DFT results

DFT (r2SCAN) gives Ca1 Ga6 Ni6 in Immm a plasma frequency of 3.87 eV, a rms Fermi velocity of 3.89 ×10⁵ m/s, a resistivity times mean free path of 14.5 ×10⁻¹⁶ Ω m², a lowest plasma frequency of 2.57 eV, a highest plasma frequency of 5.35 eV and a resistivity times mean free path along best axis of 8.65 ×10⁻¹⁶ Ω m².

DFT (r2SCAN) gives Ba2 Ga4 Ge1 Pd3 in P-4m2 a plasma frequency of 3.81 eV, a rms Fermi velocity of 4.71 ×10⁵ m/s, a resistivity times mean free path of 17.3 ×10⁻¹⁶ Ω m², a lowest plasma frequency of 1.88 eV, a highest plasma frequency of 4.47 eV and a resistivity times mean free path along best axis of 12.7 ×10⁻¹⁶ Ω m².

r2SCAN+rVV10 gives Ba2 Ge1 Pt1 in R3m a plasma frequency of 2.37 eV, a rms Fermi velocity of 3.95 ×10⁵ m/s, a resistivity times mean free path of 44.7 ×10⁻¹⁶ Ω m², a lowest plasma frequency of 1.19 eV, a highest plasma frequency of 2.78 eV and a resistivity times mean free path along best axis of 34.5 ×10⁻¹⁶ Ω m².

DFT (r2SCAN) predicts that Fe1 Sb1 Zr2 in P2_1/m has a plasma frequency of 1.93 eV, a rms Fermi velocity of 2.08 ×10⁵ m/s, a resistivity times mean free path of 30.4 ×10⁻¹⁶ Ω m², a lowest plasma frequency of 1.47 eV, a highest plasma frequency of 2.30 eV and a resistivity times mean free path along best axis of 21.5 ×10⁻¹⁶ Ω m².